Computed values

TaNb3Se8 in R3m, rhombohedral; HSE06+D3(BJ) (remark: doubtful: the cell and its end members may not have kept one structure); enthalpy of mixing ΔH_mix from the R3m end members TaSe2 and NbSe2: -7.557 meV/atom